Simulation summary

crystal; space group; system; functional; distance between the Ga-Sb neighbours that the load stretches most (at 0% mean linear strain) [Å]; distance between the Ga-Sb neighbours that the load stretches most (at 0.8% mean linear strain) [Å]; distance between the Ga-Sb neighbours that the load stretches most (at 2% mean linear strain) [Å]; distance between the Ga-Sb neighbours that the load stretches most (at 4% mean linear strain) [Å]; distance between the Ga-Sb neighbours that the load stretches most (at 6% mean linear strain) [Å]; distance between the Ga-Sb neighbours that the load stretches most (at 8% mean linear strain) [Å]
cubic GaSb; F-43m, no. 216; in hydrostatic tension; r²SCAN; 2.657; 2.678; 2.710; 2.763; 2.816; 2.869